formula & system & method & remark & distance from W to its nearest neighbor [Å] \\
\hline
extra W atom in hydrogenated amorphous silicon carbide (SiC:H) with 42% H & charge +2 e, most stable site in each amorphous cell, cell-averaged & r2SCAN & this method missed its lab check; the glass is a bond-switching model & 1.75 \\